Computed values

Q: What does r2SCAN+rVV10 give for Tl2(SeO3)3 [P2_1/c]?
A: The nearest-neighbour Se–O distance is 1.68 Å and the nearest-neighbour Tl–O distance is 2.19 Å.

Q: What does HSE06 give for the vacancy-In pair (V_Ga–In_Ga) in monoclinic gallium oxide (remark: In_Ga–v_Ga(-3) may not be converged; In_Ga–v_Ga can rearrange into a lower defect)?
A: The total magnetic moment in charge state -3 is 0 Bohr magnetons.

Q: What does r2SCAN+rVV10 give for SnTe [Pnma]?
A: The formation energy per atom is -0.3 eV per atom.
Experimentally, SnTe (Fm-3m) has a formation enthalpy of -60.67 kJ/mol.

Q: What does r2SCAN+rVV10 give for SmBrClF [R3m]?
A: The nearest-neighbour Sm–F distance is 2.32 Å, the nearest-neighbour Cl–F distance is 2.89 Å and the nearest-neighbour Sm–Br distance is 3.04 Å.

Task: estimate the PBE0 result for La on Hf's site next to S on O's site in monoclinic HfO2 [P21/c] (remark: La_Hf–S_O(+5) may not be converged; the host may rearrange around La_Hf–S_O(+5); the host may rearrange around S_O(+6); S_O(+6) may not be converged; a level of La_Hf–S_O may be missing).
Answer: E_bind (La_Hf′ + S_O^{••••••} ⇌ (La_Hf-S_O)^{•••••}, > 0 is attractive) 1.75 eV

Q: What does r²SCAN give for La8CoRuRh2(010) surface [P2/m] (terminated by a half layer of La2Co, with La2Rh beneath)?
A: The shift of the outer La atoms toward the vacuum, relative to the slab midplane is -0.34 Å and the shift of the outer Co atoms toward the vacuum, relative to the slab midplane is -0.67 Å.

Task: estimate the HSE06 result for the Mg-F pair (Mg_Sc–F_O) in C-type scandium oxide (remark: a level of F_O–Mg_Sc(-2) may be missing).
Answer: total magnetic moment in charge state -2 0 Bohr magnetons

Task: estimate the r2SCAN+rVV10 with HSE06 band edges result for Ni on Mg's site in Mg2Cd2TeSe3 [C2].
Answer: number of singly occupied orbitals in the +1 charge state 3, number of singly occupied orbitals in the 0 charge state 2 and number of singly occupied orbitals in the -1 charge state 1

Task: estimate the DD-RSH-CAM result for V on Cd's site in brannerite-type CdV2O6 [C2/m].
Answer: trap level E_t − E_v (3+/2+) 1.40 eV, trap depth E_c − E_t (3+/2+) 3.28 eV, trap level E_t − E_v (2+/1+) 1.41 eV, trap depth E_c − E_t (2+/1+) 3.28 eV, trap level E_t − E_v (1+/0) 3.07 eV and trap depth E_c − E_t (1+/0) 1.62 eV

Task: estimate the HSE06 result for the vacancy-Ga pair (V_In–Ga_In) in cubic indium oxide (remark: Ga_In–v_In(+2) can rearrange into a lower defect; the host may rearrange around Ga_In–v_In(+2); v_In(+2) can rearrange into a lower defect; the host may rearrange around v_In(+2)).
Answer: E_bind (Fermi level at the host's own trapped hole's level, > 0 is attractive) 0.28 eV

Q: What does HSE06 give for the H-Zr pair (H_i–Zr_Y) in C-type yttrium oxide?
A: The metastable trap level E_t − E_v (2+/1+) is 4.94 eV, the metastable trap depth E_c − E_t (2+/1+) is 0.72 eV, the metastable trap level E_t − E_v (1+/0) is 1.48 eV and the metastable trap depth E_c − E_t (1+/0) is 4.18 eV.

Q: What does r2SCAN with HSE06 band edges give for Pm on Te's site in Cu10Te4S13 [Cm] (site 2a at 0.21 0 0.53) (remark: 4f levels left out)?
A: The trap level E_t − E_v (1+/1-) is 0.50 eV and the trap depth E_c − E_t (1+/1-) is 0.75 eV.